DFT results

Crystal & Symmetry & Method & Result \\
\hline
Ti4Ru3Al & No. 47 & r2SCAN & elastic constant C11 353 GPa; elastic constant C12 128 GPa; elastic constant C13 124 GPa; elastic constant C22 326 GPa; elastic constant C23 126 GPa; elastic constant C33 351 GPa \\
Ba2Ni4InSn & No. 164 & r2SCAN & zz component of the Ba electric-field-gradient tensor in its principal axis system -14.7 ×10²¹ V/m²; EFG asymmetry parameter η at the Ba site 0.00; magnitude of the Ba quadrupole coupling constant 83.8 MHz; highest nuclear quadrupole resonance frequency of barium 41.9 MHz; zz component of the In electric-field-gradient tensor in its principal axis system 24.4 ×10²¹ V/m²; EFG asymmetry parameter η at the In site 0.00 \\